Simulation summary

| compound | case | theory | remark | quadrupole coupling C_Q of ¹⁷O [MHz] |
|---|---|---|---|---|
| a-InGaZnO4 (cooling rate 270 K/ps) | O atom (bonded to 1 In, 1 Ga and 2 Zn at 1.91 to 2.37 Å), defect-free, melt-quenched sample 4 | r²SCAN with semicore states | such values missed their lab check; a learned potential made the glass | 5.38 |